Computed values

PBE+D3(BJ) gives Ga$_{2}$Al$_{4}$As$_{3}$Sb$_{3}$ [Cm] ((100) in-plane biaxial strain of +1.5%) a harmonic average of the effective mass of holes over crystal directions of 0.139 m_0.
PW91 gives Ge$_{3}$SiO$_{8}$ [P2/m] ((100) in-plane biaxial strain of +1%) a harmonic average of the effective mass of holes over crystal directions of 1.432 m_0, an energy difference ΔE with respect to the unstrained lattice of 2.185 meV atom⁻¹ and an average in-plane normal stress (+ tensile, − compressive) of 4.091 GPa.
PBE+D3 gives Al$_{4}$P$_{3}$As [Cm] a harmonic average of the effective mass of holes over crystal directions of 0.314 m_0.
DFT (PBEsol) gives a sheet of Sn$_{2}$GeMgO$_{4}$ (uniaxial Δa/a$_{0}$ = +1.6% at fixed transverse dimensions, with a the shortest lattice vector) a harmonic average of the effective mass of holes over crystal directions of 3.895 m_0, an energy difference ΔE with respect to the unstrained lattice of 1.560 meV atom⁻¹ and a σ$_{2D}$ (uniaxial, tensile positive) of 0.867 N/m.
DFT (LDA) gives LiInSeTe [I212121] (+1.5% biaxial strain in the (001) plane) a harmonic average of the effective mass of holes over crystal directions of 0.362 m_0.
DFT (PBEsol) predicts that Zr$_{2}$TiGeO$_{8}$ [Cm] ((010) in-plane biaxial strain of -1.2%) (remark: doubtful) has a harmonic average of the effective mass of holes over crystal directions of 4.216 m_0.
DFT (PBE) predicts that YScTa$_{2}$O$_{8}$ [C2] (applied [100]–[010] shear of +4.5%) (remark: doubtful) has a harmonic average of the effective mass of holes over crystal directions of 2.165 m_0.
DFT (PBE) gives Pb$_{3}$Zr$_{2}$TiO$_{9}$ [Amm2] a harmonic average of the effective mass of holes over crystal directions of 0.585 m_0.
DFT (LDA) predicts that half-Heusler HfPtGe has a harmonic average of the effective mass of holes over crystal directions of 0.352 m_0, a polycrystalline shear modulus in the Voigt-Reuss-Hill approximation of 69.75 GPa, a VRH Young's modulus of 185.8 GPa, a C11 of 249.9 GPa and a C12 of 151.7 GPa.
DFT (r2SCAN) predicts that titanium orthosilicate [Ima2] (at a pressure of 3 GPa) (remark: doubtful) has a harmonic average of the effective mass of holes over crystal directions of 1.865 m_0.
optB88-vdW predicts that Ga2SeS [P3m1] has a harmonic average of the effective mass of holes over crystal directions of 0.285 m_0.
In experiments on unstrained TiO2 (anatase, I41/amd), the hole mass is 0.8 m_e (298 K). GFN1-xTB (tight binding) predicts that brookite (titanium dioxide) (-1.5% [010] uniaxial strain) has a harmonic average of the effective mass of holes over crystal directions of 2.608 m_0, an energy difference ΔE with respect to the unstrained lattice of 1.244 meV atom⁻¹ and a uniaxial stress σ (positive in tension) of -2.748 GPa.
DFT (PBE) predicts that InGaO3 [R-3] (-1.6% uniaxial strain along [1-100]) (remark: doubtful) has a harmonic average of the effective mass of holes over crystal directions of 1.551 m_0 and a uniaxial stress σ (positive in tension) of -3.378 GPa.
DFT (PBEsol) predicts that ScInN2 [P-3m1] has a harmonic average of the effective mass of holes over crystal directions of 0.415 m_0.
DFT (r2SCAN) predicts that KScHf$_{2}$O$_{6}$ [Amm2] has a harmonic average of the effective mass of holes over crystal directions of 1.811 m_0.
DFT (PBEsol) gives Al2PAs [Pmn21] a harmonic average of the effective mass of holes over crystal directions of 0.339 m_0, a polycrystalline shear modulus in the Voigt-Reuss-Hill approximation of 40.88 GPa, a VRH Young's modulus of 104.7 GPa, a ν (Hill average) of 0.280 and a Vickers hardness predicted by an empirical model of 6.173 GPa.